DFT results

crystal & space group & system & functional & remark & isotropic ²⁹Si hyperfine coupling a [MHz] & axial ²⁹Si hyperfine coupling b (A∥ = a + 2b) [MHz] \\
\hline
diamond cubic Si & #227 & pair made of a gallium substitutional and a chromium interstitial, charge 0, spin 5/2, about C3v symmetry, nucleus: Si with 3 Si at 2.34 to 2.39 Å, 1 Ga at 2.47 Å and 1 Cr at 2.74 Å, 2.74 Å from the atom with the most spin, mean of 3 alike & PBEsol on HSE06 geometries & the isotropic part lacks core polarization & 1.47 & -1.86 \\
4H-SiC & - & pair made of a silicon-on-carbon antisite defect and vanadium incorporated on the silicon sublattice, 4H polytype, charge -1, spin 1, on the quasi-cubic site of C and the quasi-cubic site of Si, about C3v symmetry, nucleus: Si with 3 Si at 2.17 to 2.18 Å and 1 V at 2.28 Å, part of the defect, 2.28 Å from the atom with the most spin & PBEsol on HSE06 geometries & the isotropic part lacks core polarization & 29.0 & -0.36 \\